Computed values

With hybrid DFT (HSE06), we obtain for SnPbTe₂ (space group P4/mmm, no. 123) (remark: doubtful: it includes the strain energy of another functional's geometry) a PbTe–SnTe mixing energy (Fm-3m endmembers as reference) of 8.212 meV/atom.